Simulation summary

| crystal | space group | system | functional | defect formation energy E^f for a mid-gap Fermi level [eV] |
|---|---|---|---|---|
| ordered Mg0.25Zn0.75S | P-43m | sulfur-on-zinc antisite defect, Δμ at the growth limit of lowest defect ΔHf | r2SCAN with HSE06 band edges | 2.27 |
| Ba2BN2F | Pnma | Be on B's site, in the growth that favours it most | r2SCAN with HSE06 band edges | 1.06 |